Computed values

Compound; Space group; Functional; Remark; Calculated energy gap [eV]; expt.
Ru2Ge3; Pbcn, #60; r2SCAN; -; 0.53; band gap 0.52 eV (low-temperature, thermal gap)
SrMg4Sn2; P42/mnm, #136; r2SCAN; -; 0.00; -
K2Ag2GeS4; Fddd, #70; DD-r²SCANH with spin-orbit coupling; -; 3.47; -
Ag16Cd7SnSi8S32; Cm, #8; r²SCANh; -; 2.15; -
Cu2BeSiTe4; I-42m, #121; r²SCAN+rVV10; -; 0.31; -
Sn8Ge(SCN)7NSF8; Cm, #8; HSE06+D3; -; 2.62; -
α-MgPd3; I4/mmm, #139; r2SCAN; -; 0.00; -
pyrochlore indium pyrosilicate; -; r2SCAN; -; 2.67; -
Pb2Lu2O7; Fd-3m; HSE06; -; 2.22; -
β-PrZnPO; R-3m, #166; HSE06; 4f levels left out; 1.98; -
hexagonal perovskite Ba3MgSb2O9; -; G0W0 with spin-orbit coupling; -; 5.53; -
silver(I) sulfide (Ag2S); P21/c, #14; LDA; -; 0.57; band gap 1.14 eV
Cs2LiAsO4; Cmc21; HSE06; -; 5.82; -
realgar (As4S4); P21/c; HSE06; -; 2.26; band gap 2.5 eV (realgar)
Sc3S4; P63/m, #176; r2SCAN; -; 0.00; -
Fe3InSn2; P6/mmm, #191; r2SCAN; -; 0.00; -